DFT results

TiZrGe (#46) (on the lattice of TiNbGe) was studied in r2SCAN+D3(BJ), where its density of states within about 0.2 eV of the Fermi level equals 0.461 states/eV per atom.
Ca2Zn2SiGa (P-6m2) was studied in HSE06, where its density of states within about 0.2 eV of the Fermi level equals 0.414 states/eV per atom.
Within AM05, In2SiSTe2 (P3m1) is found to have a density of states within about 0.2 eV of the Fermi level of 0.323 states/eV per atom.
BaY₂O₂ (#139) was studied in r2SCAN-L, where its density of states within about 0.2 eV of the Fermi level equals 0.554 states/eV per atom.
Ti₄Al₃ (#191) was studied in WC, where its density of states within about 0.2 eV of the Fermi level equals 0.594 states/eV per atom.
Within HSE06, CoNiIr₄ (#123) is found to have a density of states within about 0.2 eV of the Fermi level of 0.499 states/eV per atom, a spin polarisation near the Fermi level of -6.29 % and a largest spin moment on one atom of 2.366 μB.
Within BEEF-vdW, Zr3CoNi2Zn3 (P-62m) is found to have a density of states within about 0.2 eV of the Fermi level of 0.856 states/eV per atom, a spin polarisation near the Fermi level of -2.89 % and a largest spin moment on one atom of 0.521 μB.
Within LDA, RuB (#187) is found to have a density of states within about 0.2 eV of the Fermi level of 0.283 states/eV per atom and a mean Fermi velocity of 6.482 10⁵ m/s.
Within PBEsol, LaScP2 (R-3m) is found to have a density of states within about 0.2 eV of the Fermi level of 0.148 states/eV per atom, a shear modulus (Hill average) of 51.10 GPa, a Young's modulus (Hill average) of 128.5 GPa, an elastic constant C11 of 150.5 GPa, an elastic constant C12 of 48.22 GPa and an elastic constant C13 of 63.73 GPa.
CrNi₅ (#65) (on the lattice of WNi5) was studied in OFR2, where its density of states within about 0.2 eV of the Fermi level equals 1.446 states/eV per atom, its spin polarisation near the Fermi level equals 2.45 % and its largest spin moment on one atom equals 2.321 μB.
InGeTe₂ (#166) (-0.5% uniaxial strain along [1-100]) was studied in PBEsol, where its density of states within about 0.2 eV of the Fermi level equals 0.410 states/eV per atom, its mean Fermi velocity equals 7.508 10⁵ m/s, its energy relative to the unstrained cell equals 0.088 meV/atom and its uniaxial stress, positive in tension equals -0.228 GPa.
Nb2WSi6 (C222) (on the lattice of V2WSi6) was studied in r2SCAN, where its density of states within about 0.2 eV of the Fermi level equals 0.294 states/eV per atom.
Within PBEsol, NbRh2Pt (P4/mmm) is found to have a density of states within about 0.2 eV of the Fermi level of 0.656 states/eV per atom, a mean Fermi velocity of 3.802 10⁵ m/s, a shear modulus (Hill average) of 153.3 GPa, a Young's modulus (Hill average) of 389.9 GPa, an elastic constant C11 of 442.8 GPa and an elastic constant C12 of 204.6 GPa.
Within rev-vdW-DF2, GeSnS3Te (P3m1) (-1.5% biaxial strain in the (0001) plane, other dimensions held) is found to have a density of states within about 0.2 eV of the Fermi level of 0.487 states/eV per atom, an energy relative to the unstrained cell of 3.704 meV/atom and a mean in-plane stress, positive in tension of -1.625 GPa.
Ni3InN (Pm-3m) was studied in HSE06, where its density of states within about 0.2 eV of the Fermi level equals 0.170 states/eV per atom.
Within HSE06, FeSi₂ (#225) (+0.5% biaxial strain in the (111) plane) is found to have a density of states within about 0.2 eV of the Fermi level of 0.670 states/eV per atom, a mean Fermi velocity of 5.393 10⁵ m/s, an energy relative to the unstrained cell of 0.145 meV/atom and a mean in-plane stress, positive in tension of 0.359 GPa.
SnSi7 (Amm2) (on the lattice of GeSi7) was studied in PBEsol, where its density of states within about 0.2 eV of the Fermi level equals 0.041 states/eV per atom.
ZrVSi (#129) was studied in HSE12, where its density of states within about 0.2 eV of the Fermi level equals 0.313 states/eV per atom.
Within AM05, Ba2Au2Sn (Immm) (+1.5% biaxial strain in the (100) plane) is found to have a density of states within about 0.2 eV of the Fermi level of 0.360 states/eV per atom.
Within PBEsol, VCr (Pm-3m) (on the lattice of VMo) is found to have a density of states within about 0.2 eV of the Fermi level of 1.224 states/eV per atom, a mean Fermi velocity of 3.804 10⁵ m/s, a largest spin moment on one atom of 0.001 μB and a spin polarisation near the Fermi level of -18.43 %.
Within r2SCAN+SOC, NbRh (P21/m) is found to have a density of states within about 0.2 eV of the Fermi level of 0.692 states/eV per atom and a mean Fermi velocity of 4.766 10⁵ m/s.
Within LDA, Pd₂Ga₂Ge (#164) is found to have a density of states within about 0.2 eV of the Fermi level of 0.276 states/eV per atom.
Ta₆O (#12) (+2.4% biaxial strain in the (001) plane) was studied in rVV10, where its density of states within about 0.2 eV of the Fermi level equals 0.518 states/eV per atom.
Within WC, YRuRh₂C (#123) is found to have a density of states within about 0.2 eV of the Fermi level of 0.646 states/eV per atom.
Sr₂IrCd (#8) (+2.25% biaxial strain in the (001) plane) was studied in r2SCAN, where its density of states within about 0.2 eV of the Fermi level equals 0.683 states/eV per atom, its mean Fermi velocity equals 4.184 10⁵ m/s, its energy relative to the unstrained cell equals 11.56 meV/atom and its mean in-plane stress, positive in tension equals 2.188 GPa.
Within LDA, MgCuZn (#107) is found to have a density of states within about 0.2 eV of the Fermi level of 0.245 states/eV per atom and a mean Fermi velocity of 11.24 10⁵ m/s.
Within PBEsol, NiAs-type TiAs (at 6 GPa) is found to have a density of states within about 0.2 eV of the Fermi level of 0.772 states/eV per atom, a mean Fermi velocity of 3.145 10⁵ m/s, a Drude plasma energy (mean over directions) of 3.565 eV, a Drude plasma energy (in the basal plane) of 3.152 eV, a Drude plasma energy (along c) of 4.274 eV and a resistivity times mean free path, ρλ (mean over directions) of 12.73 10⁻¹⁶ Ω m².
Within LDA, MoMnFeAl (P4mm) (+3.6% biaxial strain in the (100) plane, other dimensions held) is found to have a density of states within about 0.2 eV of the Fermi level of 0.476 states/eV per atom, a mean Fermi velocity of 2.378 10⁵ m/s, an energy relative to the unstrained cell of 49.53 meV/atom and a mean in-plane stress, positive in tension of 17.15 GPa.
Rh₂AgIn₃ (#123) was studied in MS2, where its density of states within about 0.2 eV of the Fermi level equals 0.393 states/eV per atom.
Within MS2, MoN (P63/mmc) (+0.75% uniaxial strain along [0001]) is found to have a density of states within about 0.2 eV of the Fermi level of 0.351 states/eV per atom, an energy relative to the unstrained cell of 1.128 meV/atom and a uniaxial stress, positive in tension of 5.048 GPa.
MoIrSi (#74) (on the lattice of MoIrAl) was studied in BEEF-vdW, where its density of states within about 0.2 eV of the Fermi level equals 0.601 states/eV per atom.
Within SCC-DFTB (tight binding), Ag (#225) (+2% uniaxial strain along [110]) is found to have a density of states within about 0.2 eV of the Fermi level of 0.339 states/eV per atom, a mean Fermi velocity of 11.66 10⁵ m/s, an energy relative to the unstrained cell of 1.070 meV/atom and a uniaxial stress, positive in tension of 0.911 GPa.